Calculated properties

When cubic Hg3 Pb1 Te4 [P-43m, cubic] is calculated with r2SCAN (remark: doubtful: the gap is so narrow that the bands may be crossed or inverted), the calculated band gap is 0.14 eV.